Computed values

Nb3Al as a non-crystalline solid, melt-quenched by LDA on PBEsol geometries (remark: not fully relaxed; a learned potential made the glass) → density of states at the Fermi level 0.87 states/(eV atom), energy above the Pm-3n crystal 0.203 eV/atom